Computed values

Calculations on alpha-Mg3Bi2 (space group P-3m1) with r²SCAN+rVV10 yield a volume of 27.6 Å³/atom.